DFT results

compound; system; functional; remark; result
InGaZnO₄ (amorphous, quench rate = 270 K/ps); "In atom (neighbours O at 2.05, 2.07, 2.17, 2.24 and 2.26 Å; nearest metal Ga at 3.11 Å; 2.27 Å from the defect) at an O vacancy (charge +2; the missing O was bonded to 3 In; nearest metals In at 2.3 Å, In at 2.5 Å, In at 2.7 Å, In at 3.2 Å and Ga at 3.5 Å)"; LAK on r²SCAN geometries; "such values missed their lab check, which had only other elements; a learned potential made the glass"; "quadrupole coupling C_Q of ¹¹⁵In 317 MHz; field-gradient asymmetry η 0.27"
amorphous SiO₂ surface with an OH density of 4.1 nm⁻²; "reaction O-H* + MoCl5 → O-MoCl4* + HCl at a full inhibitor layer of tris(dimethylamino)(methyl)silane (bound by SiMe(NMe2)3 + H* → SiC5H15N2* + C2H7N; 1.4 per nm²), 1.45 nm² supercell"; HSE06-D3(BJ)//r²SCAN+rVV10; "not checked against measurements; one patch of a glass that a learned potential made; the slab has a lower form"; reaction energy (from the separated reactants to the separated products) -0.38 eV